amorphous SiO₂ with 4.1 OH/nm², H2 adsorbed on a full inhibitor layer of butyltrihydroxysilane (bound by Si(nBu)(OH)3 + H* → SiC4H11O2* + H2O; 2.8 per nm²), supercell area of 1.45 nm² by transition-state theory on optB88-vdW//r²SCAN+rVV10 (remark: r2SCAN+rVV10 missed its lab check on layers' densities and losses; one patch of a glass that a learned potential made; the slab has a lower form) → Arrhenius Ea for molecular desorption at 250 °C 0.03 eV, base-10 logarithm of the rate constant for desorption of the intact molecule in s⁻¹ at 150 °C 12.1, base-10 logarithm of the rate constant for desorption of the intact molecule in s⁻¹ at 250 °C 12.2, base-10 logarithm of the rate constant for desorption of the intact molecule in s⁻¹ at 350 °C 12.3, base-10 logarithm of the rate constant for desorption of the intact molecule in s⁻¹ at 450 °C 12.3
clean TiN(100), reaction [C2H5S]* + Ru(EtCp)2 → EtCp* + [C2H5S]Ru(EtCp) (Ru(EtCp)2 = bis(ethylcyclopentadienyl)ruthenium) at a full inhibitor layer of ethanethiol (bound by EtSH → C2H5S* + ½ H2; 5.0 per nm²), less one molecule per cell,, supercell area of 1.78 nm² by rev-vdW-DF2//r²SCAN+rVV10 (remark: not checked against measurements; from a constrained structure, not a true saddle) → ΔETS (vs. separated reactants) 1.41 eV, transition-state energy relative to the adsorbed state 2.26 eV
bare W(110), reaction MoO2Cl2 → MoO2Cl* + Cl* at a full inhibitor layer of aniline (bound by aniline → C6H6N* + ½ H2; 2.7 per nm²), less one molecule per cell,, 1.48 nm² cell by r²SCAN+rVV10 → Bader charge of the reacting Mo atom at the transition state 1.29 e, Bader charge of the reacting Cl atom at the transition state -0.65 e
amorphous HfO₂ with 6.7 OH/nm², reaction [C2H5O]* + Hf(MeCp)2Me(OMe) → Me* + [C2H5O]Hf(MeCp)2(OMe) (Hf(MeCp)2Me(OMe) = methoxo(methyl)bis(methylcyclopentadienyl)hafnium) at a full inhibitor layer of ethanol (bound by EtOH + OH* → C2H5O* + H2O; 5.9 per nm²), 1.19 nm² supercell, gas pressure 10 Pa by transition-state theory on r²SCAN+rVV10 (remark: not checked against measurements; a higher saddle may lie on the way; one patch of a glass that a learned potential made; with estimated vibrations) → log10 of the attempt frequency for reaction from the adsorbed state in s⁻¹ at 250 °C 10.8, decadic logarithm of the rate coefficient in s⁻¹ for reaction out of the adsorbed state at 250 °C -23.5
(0001) face of ruthenium with atomic oxygen adsorbed in one of every four hcp hollows (2×2 periodicity), HfCl4 adsorbed on a full inhibitor layer of (dimethylamino)trimethylsilane (bound by SiMe3(NMe2) → SiC3H9* + C2H6N*; 1.1 per nm²), 1.76 nm² supercell, gas pressure 10 Pa by transition-state theory on optB88-vdW//r²SCAN+rVV10 (remark: not checked against measurements; the inhibitors move aside, over an unknown barrier; with estimated vibrations) → log10 θeq of the intact molecule at 250 °C, neglecting reactions 0.0
native cobalt oxide, modelled as wurtzite CoO(0001) with 5.7 bridging OH/nm², reaction Ru(tmm)(CO)3 → C7H5O3Ru* + H* (by C-H scission; Ru(tmm)(CO)3 = tricarbonyl(trimethylenemethane)ruthenium) at a full inhibitor layer of ethanol (bound by EtOH + OH* → C2H5O* + H2O; 5.7 per nm²), 1.40 nm² supercell, gas pressure 10 Pa by transition-state theory on optB88-vdW//r²SCAN+rVV10 (remark: not checked against measurements; an unconfirmed saddle; the inhibitors move aside, over an unknown barrier; the product can fall back, so it assumes a further step that takes 1 s; this method nearly closes the oxide's gap; with estimated vibrations) → log10 of the net rate per site in s⁻¹ at 150 °C, ignoring competing reactions -42.6, log10 of the net rate per site in s⁻¹ at 250 °C, ignoring competing reactions -37.1, log10 of the net rate per site in s⁻¹ at 350 °C, ignoring competing reactions -33.3
Ru(0001) surface covered by disordered RuO₂ with 3.8 OH/nm² (Ru native-oxide model), reaction O-H* + Ru(tmm)(CO)3 → O-Ru(CO)3(tmm·H)* (Ru(tmm)(CO)3 = tricarbonyl(trimethylenemethane)ruthenium) at a full inhibitor layer of butylphosphonic acid (bound by BuPO3H2 + OH* → PC4H10O3* + H2O; 3.8 per nm²), less one molecule per cell,, supercell area of 1.57 nm² by rev-vdW-DF2//r²SCAN+rVV10 (remark: not checked against measurements; a surface atom is drawn up, over an unknown barrier; from a constrained structure, not a true saddle; its electronic state is in doubt; one patch of a glass that a learned potential made; the reference layer relaxed to a lower form) → ΔETS (vs. separated reactants) 3.04 eV, transition-state energy relative to the adsorbed state 3.55 eV, ΔE‡ shift of the TS level by the inhibitor (inhibited − uninhibited, best site on each) 2.94 eV
amorphous Al₂O₃ with 7.2 OH/nm², reaction O-H* + MoCl5 → O-MoCl4* + HCl at a full inhibitor layer of benzoic acid (bound by PhCOOH + OH* → C7H5O2* + H2O; 4.5 per nm²), less one molecule per cell,, supercell area of 1.11 nm² by r²SCAN+rVV10 (remark: not checked against measurements; an unconfirmed saddle; one patch of a glass that a learned potential made; other bonds change too; the slab has a lower form) → ΔETS (vs. separated reactants) 0.00 eV, transition-state energy relative to the adsorbed state 0.77 eV, ΔE‡ shift of the TS level by the inhibitor (inhibited − uninhibited, best site on each) 1.32 eV
clean copper (111) surface, reaction [C6H6N]* + SiH(NMe2)3 → NMe2* + [C6H6N]SiH(NMe2)2 (SiH(NMe2)3 = tris(dimethylamino)silane) at a full inhibitor layer of aniline (bound by aniline → C6H6N* + ½ H2; 5.4 per nm²), 1.48 nm² supercell, gas pressure 10 Pa by transition-state theory on r²SCAN+rVV10 (remark: not checked against measurements; a higher saddle may lie on the way; a surface atom is drawn up, over an unknown barrier; an inhibitor lifts off the surface, over an unknown barrier; from a constrained structure, not a true saddle; with estimated vibrations) → Arrhenius activation energy for reaction from the adsorbed state (250 °C) 2.32 eV, log10 of the attempt frequency for reaction from the adsorbed state in s⁻¹ at 250 °C 12.1, decadic logarithm of the rate coefficient in s⁻¹ for reaction out of the adsorbed state at 250 °C -10.3, log10 of the back-reaction rate constant in s⁻¹ at 250 °C 7.9, log10 of the reactive sticking probability at 250 °C -25.4
bare TaN(100), cubic phase, distorted, reaction aniline → NHPh* + H* (by N-H scission, on the surface's metal atoms), 1.54 nm² supercell, gas pressure 10 Pa by transition-state theory on r²SCAN+rVV10 (remark: this method missed its lab check on sticking probabilities; a structure isn't fully relaxed; the ideal slab's distortion is peculiar to this cell; with estimated vibrations) → log10 of the attempt frequency for reaction from the adsorbed state in s⁻¹ at 250 °C 14.2, decadic logarithm of the rate coefficient in s⁻¹ for reaction out of the adsorbed state at 250 °C 0.0
amorphous Si₃N₄ surface with 4.3 NH₂ nm⁻² and 4.3 NH nm⁻², reaction C4H11O3Si* + H2O → Si(nBu)(OH)3 + OH* at a full inhibitor layer of butyltrihydroxysilane (bound by Si(nBu)(OH)3 + NH2* → SiC4H11O3* + NH3; 3.4 per nm²), 1.16 nm² supercell, gas pressure 10 Pa by transition-state theory on rev-vdW-DF2//r²SCAN+rVV10 (remark: r2SCAN+rVV10 missed its lab check on layers' densities and losses; its edge-sharing tetrahedra may be unusually reactive; one patch of a glass that a learned potential made; the slab has a lower form) → Arrhenius activation energy for reaction from the adsorbed state (250 °C) 1.69 eV, decadic logarithm of the rate coefficient in s⁻¹ for reaction out of the adsorbed state at 250 °C -4.5, log10 of the back-reaction rate constant in s⁻¹ at 250 °C 1.4, Arrhenius desorption energy E_des of the gaseous product, T = 250 °C 0.98 eV, log10 k in s⁻¹ for the product desorption step at 250 °C 10.6, log10 of the reactive sticking probability at 250 °C -17.2